Simulation summary

zircon-type NbBO4(110) surface, terminated by 2 O over NbB
functional: r2SCAN
occupied surface-state energy relative to the VBM: 0.10 eV
direction-averaged surface stress (tensile positive): 3.5 N/m

potassium strontium phosphate (KSrPO4) (space group Pnma), (210) surface, terminated by O over O
functional: r2SCAN
occupied surface-state energy relative to the VBM: 0.33 eV
depth of empty surface states below the conduction band minimum: 0.97 eV
direction-averaged surface stress (tensile positive): 0.3 N/m

Ba4GeSiS8 (space group Pmc21), (010) surface, ending in Ba over 2 S
functional: r2SCAN+rVV10
occupied surface-state energy relative to the VBM: 0.10 eV
direction-averaged surface stress (tensile positive): 0.2 N/m

monoclinic yttrium oxytungstate(001) surface, terminated by half a layer of Y over 2 O
functional: r2SCAN
occupied surface-state energy relative to the VBM: 0.38 eV
direction-averaged surface stress (tensile positive): 1.3 N/m

KGeON(120) surface (space group Pca21), terminated by K (out of KGe) over O, N, Ge (out of KGe) and K
functional: r2SCAN
occupied surface-state energy relative to the VBM: 0.15 eV
depth of empty surface states below the conduction band minimum: 0.40 eV
direction-averaged surface stress (tensile positive): 0.1 N/m

tin disulfide (SnS2) (space group Fd-3m), (111) surface, terminated by half a layer of Sn over 4 S
functional: r2SCAN
occupied surface-state energy relative to the VBM: 0.38 eV
direction-averaged surface stress (tensile positive): 0.3 N/m

Ca2MgMoO6(010) surface (space group P21/c), terminated by O over O
functional: r2SCAN
occupied surface-state energy relative to the VBM: 0.75 eV
direction-averaged surface stress (tensile positive): -0.1 N/m

Bi2S6O21(001) surface (space group P-1), terminated by O over O and S
functional: r2SCAN
occupied surface-state energy relative to the VBM: 0.18 eV
direction-averaged surface stress (tensile positive): 0.5 N/m

Zr2MoO6(201) surface (space group P-1), terminated by Zr2MoO6 over Zr2MoO6
functional: r2SCAN+U
occupied surface-state energy relative to the VBM: 0.28 eV
depth of empty surface states below the conduction band minimum: 0.13 eV
direction-averaged surface stress (tensile positive): 1.5 N/m

LaCuO2 (space group P63/mmc), (10-11) surface, ending in half a plane of La over O
functional: r2SCAN
occupied surface-state energy relative to the VBM: 0.24 eV
depth of empty surface states below the conduction band minimum: 0.47 eV
direction-averaged surface stress (tensile positive): 0.0 N/m

Ca2Ni3O8 (space group C2/m), (110) surface, ending in O over O and Ca
functional: r2SCAN+U
occupied surface-state energy relative to the VBM: 0.13 eV
depth of empty surface states below the conduction band minimum: 0.29 eV
direction-averaged surface stress (tensile positive): 1.4 N/m

SrAl2SiO3N2 (space group P212121), (011) surface, ending in O over SrO
functional: r2SCAN
occupied surface-state energy relative to the VBM: 0.47 eV
depth of empty surface states below the conduction band minimum: 0.92 eV
direction-averaged surface stress (tensile positive): 0.4 N/m